DFT results

We ran r²SCAN on an In atom (bonded to 6 O; 3.24 Å from the defect) at an O vacancy holding one H (charge +1; as H on metal; the missing O was bonded to 3 In; nearest metals In at 2.0 Å, In at 2.1 Å, In at 2.8 Å, In at 3.3 Å and In at 3.7 Å) in indium zinc oxide (amorphous, 2 In per 1 Zn) (remark: not checked against measurements; a learned potential made the glass; without the cell's charged background, about 0.2 eV higher per unit of positive charge; with the core hole its sign may differ) and found that its initial-state In 1s binding energy relative to the average for indium in the defect-free film is 0.18 eV and its initial-state chemical shift of the In 1s XPS binding energy from the same atom's defect-free value is 0.07 eV. When the reaction SiCl3* → SiCl2* + Cl* on Si-terminated TiSi(210) (axes b < c < a) is calculated with r2SCAN+rVV10//rev-vdW-DF2 (remark: the same calculation in rev-vdW-DF2 missed its lab check), the activation barrier relative to the adsorbed reactant is 0.17 eV.